EAM (force field) run on L12 PdCo3, on the lattice of PdCu3 (remark: without LO-TO splitting) finished: top optical phonon = 258 cm⁻¹
r2SCAN meta-GGA run on half-Heusler MnPtSn (remark: without LO-TO splitting) finished: top optical phonon = 184 cm⁻¹
r2SCAN meta-GGA run on InGa2Al3N6 (P3m1), -0.8% biaxial strain in the (10-10) plane (remark: without LO-TO splitting) finished: top optical phonon = 850 cm⁻¹
SevenNet-l3i5 (machine-learned potential) run on YbMg2SbBi (P3m1), -0.75% uniaxial strain along [0001] (remark: without LO-TO splitting) finished: top optical phonon = 211 cm⁻¹